{"compound": "La3BiSe3", "space_group": "C2", "method": "HSE06", "calculated lowest direct bandgap [eV]": 0.78}
{"compound": "Cs2NaYH6", "space_group": "Fm-3m", "method": "r2SCAN", "ρ_calc [g cm⁻³]": 3.22, "signed distance to the hull of all other phases (positive above) [meV/atom]": 64, "E_coh [eV/atom]": 2.44}
{"compound": "Hg3Na2F12", "space_group": "C2/m", "method": "r2SCAN", "total magnetic moment per atom [Bohr magnetons per atom]": 0.00}
{"compound": "AlCoF6", "space_group": "P-1", "method": "r2SCAN+U", "largest atomic magnetic moment [Bohr magnetons]": 3.19, "μ0M [T]": 0.00, "E(lowest non-FM order) − E(FM) [meV per magnetic atom]": -3}
{"compound": "SnO2", "space_group": "C2/m", "observed": "SnO2 (rutile, P42/mnm): band gap = 3.54 eV (298 K, direct)", "method": "HSE06", "calculated energy band gap [eV]": 2.97}
{"compound": "MgBa2F6", "space_group": "P-3m1", "method": "r2SCAN", "clamped-ion permittivity ε∞ computed with the r2SCAN functional": 2.45}
{"compound": "Fe2ZnO4", "space_group": "P4122", "observed": "Fe2ZnO4 (franklinite, Fd-3m): density = 5.21 g/cm³", "method": "r2SCAN+U", "ρ_calc [g cm⁻³]": 5.38, "signed distance to the hull of all other phases (positive above) [meV/atom]": 17}
{"compound": "WCl3", "space_group": "R-3", "method": "r2SCAN+U", "total magnetic moment per atom [Bohr magnetons per atom]": 0.00}